DFT results

## cubic GeTe (#225), constrained to the MnTe lattice
PBEsol results
remark: doubtful
DOS within ~0.2 eV of EF: 0.170 states/eV per atom

## MnP-type CrP
PBEsol results
DOS within ~0.2 eV of EF: 0.817 states/eV per atom

## cubic NiSi (#198), constrained to the RuSi lattice
PBE results
DOS within ~0.2 eV of EF: 0.425 states/eV per atom

## cubic MoFe₂Al (#225)
r2SCAN+rVV10 results
DOS within ~0.2 eV of EF: 0.784 states/eV per atom
average vF: 1.915 10⁵ m/s
spin polarisation near the Fermi level: 90.58 %
largest atomic spin magnetic moment: 0.631 Bohr magnetons

## orthorhombic Ti₂Cl₃I₃ (#38), [100] axis strained uniaxially by -1%
PBE+D3(BJ) results
remark: doubtful
DOS within ~0.2 eV of EF: 0.563 states/eV per atom
spin polarisation near the Fermi level: 49.71 %

## monoclinic Sr₂Pd₂In (#15), (100)-plane biaxial strain: +4.5%, cell clamped out of plane
r2SCAN results
DOS within ~0.2 eV of EF: 0.433 states/eV per atom
E_strained − E_unstrained: 35.41 meV per atom
average in-plane stress (tensile positive): 4.442 GPa

## tetragonal TiVFe₂ (#123)
PBE results
DOS within ~0.2 eV of EF: 0.929 states/eV per atom
average vF: 2.517 10⁵ m/s
spin polarisation near the Fermi level: 59.71 %
largest atomic spin magnetic moment: 0.564 Bohr magnetons

## CGeSi6 (P3m1)
r2SCAN results
DOS within ~0.2 eV of EF: 0.082 states/eV per atom

## fcc Pd
WC results
DOS within ~0.2 eV of EF: 2.258 states/eV per atom
average vF: 2.783 10⁵ m/s

## rhombohedral PdCoOS (#160), uniaxial strain ∥ [0001]: +2.4%, transverse dimensions constant
PBEsol results
remark: doubtful
DOS within ~0.2 eV of EF: 0.482 states/eV per atom

## Ti3Nb2N5 (R-3m), on the lattice of Hf3Nb2N5
PBEsol results
DOS within ~0.2 eV of EF: 0.468 states/eV per atom

## trigonal MoReS₃Se (#156), (0001)-plane biaxial strain: +3%, cell clamped out of plane
optB88-vdW results
DOS within ~0.2 eV of EF: 0.593 states/eV per atom

## cubic CoCu (#221)
PBE results
DOS within ~0.2 eV of EF: 0.826 states/eV per atom
average vF: 3.221 10⁵ m/s
spin polarisation near the Fermi level: -70.12 %
largest atomic spin magnetic moment: 1.434 Bohr magnetons

## orthorhombic NbVN₂ (#25)
PBEsol results
DOS within ~0.2 eV of EF: 0.135 states/eV per atom
Voigt–Reuss–Hill shear modulus: 242.2 GPa
aggregate Young's modulus Y (VRH): 586.9 GPa

## CaPd5 (P6/mmm), on the lattice of CaCu5
PBEsol results
DOS within ~0.2 eV of EF: 0.661 states/eV per atom

## tetragonal CuGaS₂ (#123)
r2SCAN+rVV10 results
DOS within ~0.2 eV of EF: 0.362 states/eV per atom
average vF: 6.961 10⁵ m/s

## trigonal Ga₂S₂Se (#164), at 2 GPa
PBE+D3(BJ) results
DOS within ~0.2 eV of EF: 0.412 states/eV per atom

## TaNbC2 (P4/mmm), -0.75% uniaxial strain along [110]
WC+SOC results
DOS within ~0.2 eV of EF: 0.339 states/eV per atom
average vF: 8.482 10⁵ m/s

## mitrofanovite Pt₃Te₄ (#166), (0001)-plane biaxial strain: +1.6%, cell clamped out of plane
LDA results
DOS within ~0.2 eV of EF: 0.343 states/eV per atom
E_strained − E_unstrained: 8.169 meV per atom
average in-plane stress (tensile positive): 3.492 GPa

## trigonal LiCu₂ (#164)
revPBE results
DOS within ~0.2 eV of EF: 0.302 states/eV per atom
average vF: 9.271 10⁵ m/s

## monoclinic Mn₂CoNi (#10)
WC results
remark: not the ground state
DOS within ~0.2 eV of EF: 1.539 states/eV per atom
average vF: 2.039 10⁵ m/s
spin polarisation near the Fermi level: 8.45 %
largest atomic spin magnetic moment: 1.976 Bohr magnetons

## trigonal TiMoS₂Se₂ (#156), biaxially strained by +4.5% in the (0001) plane
LDA results
remark: doubtful
DOS within ~0.2 eV of EF: 0.300 states/eV per atom

## hexagonal CoNbSe₄ (#187)
rev-vdW-DF2 results
DOS within ~0.2 eV of EF: 0.798 states/eV per atom

## VNbO4 (Cmmm), +1% biaxial strain in the (001) plane, other dimensions held
PBEsol results
DOS within ~0.2 eV of EF: 0.536 states/eV per atom
spin polarisation near the Fermi level: 82.46 %
largest atomic spin magnetic moment: 1.500 Bohr magnetons
E_strained − E_unstrained: 3.085 meV per atom
average in-plane stress (tensile positive): 4.843 GPa

## tetragonal PbSrTa₂O₆ (#123), (110)-plane biaxial strain: +1.5%, cell clamped out of plane
PBEsol results
DOS within ~0.2 eV of EF: 0.375 states/eV per atom
E_strained − E_unstrained: 7.809 meV per atom
average in-plane stress (tensile positive): 6.113 GPa

## tetragonal Ca₂HfRuO₆ (#123), constrained to the Sr₂HfRuO₆ lattice
r2SCAN results
remark: doubtful
DOS within ~0.2 eV of EF: 0.215 states/eV per atom
spin polarisation near the Fermi level: -87.69 %
largest atomic spin magnetic moment: 1.230 Bohr magnetons

## orthorhombic PtNiSi₂ (#31)
PBEsol results
DOS within ~0.2 eV of EF: 0.253 states/eV per atom

## hexagonal HfSe₂ (#194)
rSCAN results
remark: doubtful
DOS within ~0.2 eV of EF: 0.076 states/eV per atom

## tetragonal ZrAu₂ (#139), constrained to the TiAu₂ lattice
r2SCAN results
DOS within ~0.2 eV of EF: 0.446 states/eV per atom
average vF: 2.601 10⁵ m/s

## NbWTe₄, ultrathin sheet, uniaxially strained in-plane by +1.5%, normal to a shortest lattice vector
PBE results
DOS within ~0.2 eV of EF: 0.674 states/eV per atom
E_strained − E_unstrained: 2.164 meV per atom
uniaxial stress (tension positive): 1.103 N/m

## AuAgCd2 (Fm-3m)
PBEsol+D3(BJ) results
DOS within ~0.2 eV of EF: 0.255 states/eV per atom
average vF: 14.53 10⁵ m/s

## RhPt (R-3m)
r2SCAN results
DOS within ~0.2 eV of EF: 1.542 states/eV per atom
average vF: 4.631 10⁵ m/s